In the lab, Si0.5Ge0.5 (alloy, amorphous) shows an optical gap of 1.43 eV (film, hydrogenated a-Si,Ge:H, about 50 at.% Ge, magnetron sputtered, Tauc plot). With GGA-PBEsol, we obtain for SiGe (Fmmm) (-1% biaxial strain in the (001) plane) a calculated band gap of 0.00 eV.
Calculations on Al3P2As (I-4m2, no. 119) (+3% biaxial strain in the (001) plane, other dimensions held) with HSE yield a calculated band gap of 2.15 eV.
With HSE, we obtain for Ti3Mo2Pt (P4/mmm) a calculated band gap of 0.00 eV.
Calculations on SnPbZn2SeTe3 (Pm, no. 6) with GGA-PBEsol (remark: doubtful: the gap is so narrow that the bands may be crossed or inverted) yield a calculated band gap of 0.11 eV.